DFT results

ZrNiAgAl (P-3m1, no. 164)
functional: PBEsol
electron-phonon resistivity at 300 K: 36.4 micro-ohm cm

Cu3InSnSe2 (R-3m, no. 166)
functional: PBEsol
electron-phonon resistivity at 300 K: 56.6 micro-ohm cm

LaIrCu (P-6m2, no. 187)
functional: r2SCAN
electron-phonon resistivity at 300 K: 35.9 micro-ohm cm

PdTeSe (Pmn2_1, no. 31)
functional: PBEsol
electron-phonon resistivity at 300 K: 58.2 micro-ohm cm